DFT results

Ta10SeS3 (P4mm) by r2SCAN+rVV10 => real part of the relative permittivity at 633 nm -0.14, imaginary part of the dielectric constant at a wavelength of 633 nm 21
Rb₂LaDyS₄ (P2/m, no. 10) by r2SCAN+rVV10 => CBM effective mass 0.63 m_0
SrPd₂Au (R-3m, no. 166) by r²SCAN => bulk modulus 101 GPa
BaPd₄F₁₂ (Im-3m, no. 229) by r²SCAN => imaginary part of the dielectric constant due to interband transitions at 3 eV 1.0, imaginary part of the dielectric constant due to interband transitions at 5 eV 0.80
SrLaB12 (Fm-3m) by r²SCAN => average Bader volume of Sr 16.5 Å³, average Bader volume of La 19.9 Å³, average Bader volume of B 9.0 Å³
TiRhPt (P6₃/mmc, no. 194) by r²SCAN => CIELAB lightness L* 81, redness (a*) 0.00, CIELAB b* (+ yellow, − blue) 2, C* 2
Sn₅Te₇ (C2/m, no. 12) by HSE => theoretical band gap with SOC 0.00 eV
Sr₂CdO₂Br₂ (C2/m, no. 12) by r2SCAN shifted to the HSE06 gap => threshold energy for direct absorption of 1 per micrometer 4.74 eV, theoretical E_onset − Eg 0.28 eV, threshold energy for direct absorption of 10 per micrometer 5.46 eV, 589 nm absorption coefficient due to k-conserving transitions 0.00 per μm, theoretical maximum power conversion efficiency of a 0.5 μm thick solar cell from direct absorption 0.0 %
K3CrPu2S6 (C2/m) by r²SCAN => theoretical smallest direct gap 0.46 eV, theoretical band gap with SOC 0.42 eV
Cu₃Ag (C2/m, no. 12) by r²SCAN => imaginary part of the dielectric constant due to interband transitions at 0.5 eV 8.6, imaginary part of the dielectric constant due to interband transitions at 0.75 eV 2.1, imaginary part of the dielectric constant due to interband transitions at 1 eV 0.86, imaginary part of the dielectric constant due to interband transitions at 1.25 eV 0.45, imaginary part of the dielectric constant due to interband transitions at 1.5 eV 0.29, imaginary part of the dielectric constant due to interband transitions at 2 eV 5.6
Na₂PbPuSe₄ (P2/m, no. 10) by r2SCAN+rVV10 => Bader partial charge averaged over Na sites 0.86 e, Bader partial charge averaged over Pb sites 0.95 e, Bader partial charge averaged over Pu sites 1.82 e, Bader partial charge averaged over Se sites -1.12 e
Cs₂GdScS₄ (P-3m1, no. 164) by r2SCAN+rVV10 => in-plane (ab) electron effective mass 0.62 m_0, effective electron mass in the c direction 0.77 m_0
C₁₂H₁₅ClN₂OS (P-1, no. 2) by r2SCAN+rVV10 => number of electrons in occupied 2p states per C atom 2.7, occupied C 2p band center relative to the valence band maximum -4.91 eV, number of electrons in occupied 1s states per H atom 0.7, occupied H 1s band center relative to the valence band maximum -5.23 eV, number of electrons in occupied 2p states per O atom 4.3, occupied O 2p band center relative to the valence band maximum -3.61 eV
Y₃Pt₂ZnIn₃ (P-62m, no. 189) by r²SCAN => bulk modulus 96 GPa
KCoNpS₃ (P2₁/m, no. 11) by r²SCAN => formation energy -1.46 eV per atom
LaPS (Pnma, no. 62) by r2SCAN + SOC => electronic band gap at the r2SCAN+SOC level 0.49 eV